{"compound": "BiMn6CoO12", "space_group": "P1", "method": "PBE+U", "energy of formation [eV/atom]": -1.85}
{"compound": "Mg2ScTa", "space_group": "Pmm2", "system": "+1.6% biaxial strain in the (001) plane", "method": "DFT (PBEsol)", "longest distance from Sc to its first shell of neighbours [Å]": 3.200, "strain normal to the (001) plane [%]": -1.463}
{"compound": "dithallium oxide", "system": "nanosheet", "method": "HSE06@PBE", "calculated smallest direct gap [eV]": 1.486}
{"compound": "Al3Ag10Cr2", "space_group": "Immm, no. 71", "method": "DFT (PBE)", "volume [Å³/atom]": 17.0}
{"compound": "WReSe4", "space_group": "P-6m2", "method": "PBE+D3(BJ)", "lattice constant a [Å]": 3.278, "lattice constant c [Å]": 12.66, "density [g/cm³]": 9.664, "mean distance to the nearest neighbour [Å]": 2.530, "shortest distance from W to its first shell of neighbours [Å]": 2.537, "longest distance from W to its first shell of neighbours [Å]": 2.537}
{"compound": "Ni3Sr2F10", "space_group": "C2/m, no. 12", "method": "PBE+U", "largest spin moment on one atom [μB]": 1.830}
{"compound": "ordered Cs0.5Na1.5MnF6", "space_group": "P-4m2, no. 115", "method": "DFT (r2SCAN)", "net moment [μB/atom]": 0.33}
{"compound": "GaBP2", "space_group": "P-4m2", "method": "r²SCAN+D3(BJ)", "energy of formation [eV/atom]": -0.26}
{"compound": "HgBa2CuO4", "space_group": "P4/mmm", "system": "+3% biaxial strain in the (001) plane, other dimensions held", "method": "DFT (LDA)", "mean distance to the nearest neighbour [Å]": 2.142, "shortest distance from O to its first shell of neighbours [Å]": 1.958, "longest distance from O to its first shell of neighbours [Å]": 1.962}
{"compound": "SnLiKN2", "space_group": "P-4m2, no. 115", "system": "+0.5% (100) biaxial strain", "method": "DFT (r2SCAN)", "hole mass (harmonic mean over directions) [m_e]": 1.774, "energy relative to the unstrained cell [meV/atom]": 0.181, "mean in-plane stress, positive in tension [GPa]": 0.636}
{"compound": "NbZrHfVO8", "space_group": "I-4, no. 82", "system": "pressure: 3 GPa", "method": "DFT (PBEsol)", "calculated band gap [eV]": 0.00}
{"compound": "ordered Hf0.5Zr0.5", "space_group": "P-6m2, no. 187", "system": "pressure: 3 GPa", "method": "DFT (PBEsol)", "volume [Å³/atom]": 21.5}